a free-standing (100) film of 8 cation layers cut from polar orthorhombic (Pca21) HfO2, polar axis c, with 2 H2O taken up on each face per 25 Å² cell
functional: LDA on r²SCAN+rVV10 geometries
remark: the same calculation in r2SCAN+rVV10 missed its lab check
surface energy per unit area (mean of both faces, relative to the crystal and free H2O at 0 K): -0.5 J/m²
total-energy change on adsorption per H₂O added to the pristine slab (negative if stabilizing): -1.888 eV